compound  space group  system  method  density of broken bonds [per nm²]  longitudinal elastic stiffness along the plane's normal [GPa]
hexagonal MoC  P-6m2, No. 187  cleavage on the (10-10) plane, isostructural with WC, split between atomic planes initially 1.68 Å apart, exposing C on one face and Mo on the opposite face  r2SCAN  24.4  651
cubic AlP  F-43m, No. 216  cleavage on the (100) plane, split across an interplanar gap of 1.37 Å, exposing aluminum on one face and phosphorus on the opposite face  r2SCAN  13.3  138
CuZn  Pm-3m  cleavage on the (111) plane, cut between atomic planes 0.84 Å apart, with Zn outermost on one side and Cu on the other  r2SCAN  81.3  283